Crystal & Symmetry & Case & Functional & Result \\
\hline
monoclinic La$_{2}$Rh$_{2}$Ag & P2/m & (001) in-plane biaxial strain of -1.2% & r2SCAN meta-GGA & first-shell La bond distance (max.) 2.827 Å; ε$_{⊥}$ (normal to the (001) plane) 0.932 % \\
LaBiO2Se & P21/m & +3% uniaxial strain along [001] & r2SCAN meta-GGA & first-shell La bond distance (max.) 2.442 Å; mean lateral strain ε$_{lat}$ -0.972 % \\
Ba2LaBiO6 & C2/m & -3% uniaxial strain along [010] & HSE06 hybrid DFT & first-shell La bond distance (max.) 2.392 Å; mean lateral strain ε$_{lat}$ 0.873 % \\
CaLaPdZn2 & Imm2 & +1.2% biaxial strain in the (100) plane & r2SCAN meta-GGA & first-shell La bond distance (max.) 3.861 Å; ε$_{⊥}$ (normal to the (100) plane) -0.855 % \\
orthorhombic LaTaO$_{4}$ & - & +2% uniaxial deformation along [010] & r2SCAN meta-GGA & first-shell La bond distance (max.) 3.018 Å; mean lateral strain ε$_{lat}$ -0.368 % \\
monoclinic LaThN$_{2}$I & P2$_{1}$/m & at a pressure of 3 GPa & HSE06 hybrid DFT & first-shell La bond distance (max.) 2.481 Å; relative change in volume ΔV/V$_{0}$ -5.797 % \\
monoclinic LaAuS$_{2}$ & P2$_{1}$/m & +2.4% uniaxial deformation along [100] & DFT (PBEsol) & first-shell La bond distance (max.) 2.894 Å; mean lateral strain ε$_{lat}$ -0.649 % \\
orthorhombic LaMn$_{2}$Ge$_{2}$N & Cmmm & (001) in-plane biaxial strain of -1% & DFT (PBEsol) & first-shell La bond distance (max.) 3.410 Å; ε$_{⊥}$ (normal to the (001) plane) 0.714 % \\
orthorhombic La$_{2}$AuAg$_{3}$ & Pmm2 & at a pressure of 4 GPa & r2SCAN meta-GGA & first-shell La bond distance (max.) 3.537 Å; relative change in volume ΔV/V$_{0}$ -5.997 % \\